DFT results

At the PBEsol on HSE06 geometries level, the niobium–aluminum complex (Nb_Hf–Al_Hf) in monoclinic HfO2 (space group #14) (charge +1, spin 1/2, about C1 symmetry, nucleus: O with 1 Al at 2.07 Å and 2 Hf at 2.28 to 2.32 Å, with the most spin) (remark: a lower, rearranged state exists) shows an isotropic ¹⁷O hyperfine constant A_iso of -23.6 MHz, a uniaxial hyperfine constant b of the oxygen-17 nucleus (A∥ = a + 2b) of -86.3 MHz, an e²qQ/h for ¹⁷O of -8.41 MHz and a net unpaired spin inside the atomic Voronoi polyhedron of 0.595 electrons.
At the r²SCAN on HSE06 geometries level, a technetium dopant on an aluminum site in α-Al2O3 (charge -1, spin 1/2, about C3 symmetry, nucleus: O with 3 Al at 1.81 to 1.98 Å and 1 Tc at 2.10 Å, 2.1 Å from the atom with the most spin, mean of 3 alike) (remark: in a test radical the isotropic part was over 25% off the all-electron value) shows an isotropic ¹⁷O hyperfine constant A_iso of -1.82 MHz and a uniaxial hyperfine constant b of the oxygen-17 nucleus (A∥ = a + 2b) of -3.35 MHz.
According to DD-PBE0 on HSE06 geometries, Ga on Zr's site next to Ti on Zr's site in monoclinic ZrO2 (space group P21/c) (charge 0, spin 1/2, about C1 symmetry, nucleus: O with 1 Ti at 1.96 Å and 1 Zr at 2.15 Å, with the most spin) (remark: a lower, rearranged state exists) has an isotropic ¹⁷O hyperfine constant A_iso of -45.0 MHz, a uniaxial hyperfine constant b of the oxygen-17 nucleus (A∥ = a + 2b) of -121 MHz, an e²qQ/h for ¹⁷O of -13.3 MHz and a net unpaired spin inside the atomic Voronoi polyhedron of 0.800 electrons.
At the DD-PBE0 on HSE06 geometries level, the yttrium–nitrogen complex (Y_Zr–N_O) in ordered Hf0.5Zr0.5O2 (space group #7) (polar orthorhombic phase, Hf and Zr in alternate (001) planes, charge +3, spin 1/2, on the O site with 1 Hf and 2 Zr at a mean 2.11 Å, about C1 symmetry, nucleus: O with 2 Hf at 2.06 to 2.36 Å and 2 Zr at 2.16 to 2.22 Å, 3.5 Å from the atom with the most spin) shows an isotropic ¹⁷O hyperfine constant A_iso of -2.93 MHz, a uniaxial hyperfine constant b of the oxygen-17 nucleus (A∥ = a + 2b) of -1.57 MHz and a net unpaired spin inside the atomic Voronoi polyhedron of 0.008 electrons.
According to HSE06 hybrid DFT, Ga on Mg's site next to interstitial H in MgO (space group Fm-3m) (charge -1, spin 1/2, about C3v symmetry, nucleus: O with 5 Mg at 2.01 to 2.11 Å and 1 Ga at 2.28 Å, 2.28 Å from the atom with the most spin, mean of 3 alike) (remark: this charge is never the stable one) has an isotropic ¹⁷O hyperfine constant A_iso of -134 MHz, a uniaxial hyperfine constant b of the oxygen-17 nucleus (A∥ = a + 2b) of -13.5 MHz, an e²qQ/h for ¹⁷O of -0.49 MHz, an EFG asymmetry parameter η of 0.54, a net unpaired spin inside the atomic Voronoi polyhedron of 0.095 electrons and a spin-up minus spin-down s occupation in the atom's PAW sphere of 0.015 electrons.